First-principles data

With DFT (r2SCAN), we obtain for Au$_{4}$Ag$_{3}$ in No. 71 a C$_{11}$ of 180 GPa, a C$_{12}$ of 118 GPa, a C$_{13}$ of 95.3 GPa, a C$_{22}$ of 155 GPa, a C$_{23}$ of 119 GPa and a C$_{33}$ of 180 GPa.